r2SCAN predicts that the (001) surface of PdSO4 (space group C2/c) (ending in half a plane of Pd over O) has an onset of empty surface states below the bulk CB edge of 0.66 eV and a scalar surface stress ½ Tr f (positive if tensile) of 0.7 N/m.
r2SCAN predicts that a (110)-oriented orthorhombic Bi2SiO5 surface (space group #36) (Bi termination above O) has an onset of empty surface states below the bulk CB edge of 0.20 eV and a scalar surface stress ½ Tr f (positive if tensile) of -0.8 N/m.
r2SCAN predicts that the (40-1) surface of Cu2WO5 (space group C2/m) (ending in O (out of 5 O) over CuW0.5 (out of Cu4W2), 1.5 O (out of 5 O), 3.5 O (out of 5 O), Cu3W1.5 (out of Cu4W2), 4 O (out of 5 O) and 5 O) has an onset of empty surface states below the bulk CB edge of 0.54 eV and a scalar surface stress ½ Tr f (positive if tensile) of 0.9 N/m.
r2SCAN+U predicts that a (001)-oriented Fe(TeO3)F surface (space group #14) (O termination above Te) has an onset of empty surface states below the bulk CB edge of 0.12 eV and a scalar surface stress ½ Tr f (positive if tensile) of -0.4 N/m.
r2SCAN predicts that the (100) surface of Ba2InO3F (space group P4/nmm) (ending in Ba2InO3F over Ba2InO3F) has an onset of empty surface states below the bulk CB edge of 1.09 eV and a scalar surface stress ½ Tr f (positive if tensile) of 0.8 N/m.
r2SCAN gives a (100)-oriented Cu2Sc2O5 surface (space group #33) (O termination above Cu, Sc and O) an onset of empty surface states below the bulk CB edge of 0.71 eV and a scalar surface stress ½ Tr f (positive if tensile) of 0.3 N/m.
r2SCAN predicts that a (110)-oriented chalcopyrite GaAs0.5P0.5 surface (Ga2AsP termination above Ga2AsP) has an onset of empty surface states below the bulk CB edge of 0.41 eV and a scalar surface stress ½ Tr f (positive if tensile) of 0.6 N/m.
r2SCAN predicts that a (001)-oriented Ca4GaNbO8 surface (space group #14) (O termination above O and CaO) has an onset of empty surface states below the bulk CB edge of 0.34 eV and a scalar surface stress ½ Tr f (positive if tensile) of 0.3 N/m.
r2SCAN+U gives a (121)-oriented Mg3VO4 surface (space group #13) (Mg3VO4 termination above Mg3VO4) an onset of empty surface states below the bulk CB edge of 1.37 eV and a scalar surface stress ½ Tr f (positive if tensile) of 3.1 N/m.
r2SCAN+rVV10 gives a (001)-oriented Cs4MnAs2S8 surface (space group #2) (Cs termination above MnS) an onset of empty surface states below the bulk CB edge of 0.27 eV and a scalar surface stress ½ Tr f (positive if tensile) of -0.2 N/m.
r2SCAN gives a (111)-oriented double perovskite Ba2YTaO6 surface (space group #225) (a half-occupied layer of Y termination above BaO3) an onset of empty surface states below the bulk CB edge of 1.99 eV and a scalar surface stress ½ Tr f (positive if tensile) of 0.3 N/m.
r2SCAN+U gives a (101)-oriented Ba2MnTaO6 surface (space group #139) (a half-occupied layer of Mn termination above BaO2) an onset of empty surface states below the bulk CB edge of 0.27 eV and a scalar surface stress ½ Tr f (positive if tensile) of -1.5 N/m.
r2SCAN+U+rVV10 gives a (100)-oriented C14H28CoN2O12 surface (space group #2) (H termination above C) an onset of empty surface states below the bulk CB edge of 0.32 eV and a scalar surface stress ½ Tr f (positive if tensile) of 0.2 N/m.
r2SCAN predicts that the (100) surface of SrCu2O2 (space group I41/amd) (ending in half a plane of Cu over SrCuO2) has an onset of empty surface states below the bulk CB edge of 0.81 eV and a scalar surface stress ½ Tr f (positive if tensile) of 1.3 N/m.
r2SCAN predicts that a (001)-oriented Li4UO5 surface (space group #87) (Li4UO5 termination above Li4UO5) has an onset of empty surface states below the bulk CB edge of 0.13 eV and a scalar surface stress ½ Tr f (positive if tensile) of 1.0 N/m.
r2SCAN predicts that a (100)-oriented orthorhombic Ca2Ge surface (Ca termination above Ca) has an onset of empty surface states below the bulk CB edge of 0.31 eV and a scalar surface stress ½ Tr f (positive if tensile) of 0.5 N/m.
r2SCAN predicts that the (101) surface of BiMnS2Cl (space group Pnma) (ending in Cl over S) has an onset of empty surface states below the bulk CB edge of 0.30 eV and a scalar surface stress ½ Tr f (positive if tensile) of 0.4 N/m.
r2SCAN+U predicts that a (0001)-oriented 1:2 ordered perovskite Ba3NiNb2O9 surface (a half-occupied layer of Ni termination above BaO3) has an onset of empty surface states below the bulk CB edge of 0.71 eV and a scalar surface stress ½ Tr f (positive if tensile) of -1.4 N/m.
r2SCAN gives a (001)-oriented Pd2US4 surface (space group #88) (a half-occupied layer of Pd termination above 2 S) an onset of empty surface states below the bulk CB edge of 0.27 eV and a scalar surface stress ½ Tr f (positive if tensile) of 0.5 N/m.
r2SCAN+U predicts that a (01-12)-oriented BaNi2(AsO4)2 surface (space group #148) (O termination above Ni) has an onset of empty surface states below the bulk CB edge of 0.46 eV and a scalar surface stress ½ Tr f (positive if tensile) of 0.8 N/m.
r2SCAN predicts that a (011)-oriented Ba3Al2N4 surface (space group #52) (a half-occupied layer of N termination above a half-occupied layer of Al, a half-occupied layer of N and Ba) has an onset of empty surface states below the bulk CB edge of 1.14 eV and a scalar surface stress ½ Tr f (positive if tensile) of 0.7 N/m.
r2SCAN gives the (10-1) surface of Sr3Cu3(PO4)4 (space group C2/c) (ending in SrO over O, P, O, O, Cu, O, PO, O, O, SrCu, O, O, PO, O, Cu, O, O, P, O, SrO, SrO, O, P, O, O, Cu, O and O) an onset of empty surface states below the bulk CB edge of 0.30 eV and a scalar surface stress ½ Tr f (positive if tensile) of 1.3 N/m.
r2SCAN gives the (100) surface of Mg2TaN3 (space group C2/c) (ending in MgN over TaN) an onset of empty surface states below the bulk CB edge of 0.21 eV and a scalar surface stress ½ Tr f (positive if tensile) of -3.3 N/m.
r2SCAN predicts that a (101)-oriented Ti2Pd2InBi surface (space group #122) (a half-occupied layer of Pd termination above TiBi, Pd and TiIn) has an onset of empty surface states below the bulk CB edge of 0.16 eV and a scalar surface stress ½ Tr f (positive if tensile) of 1.6 N/m.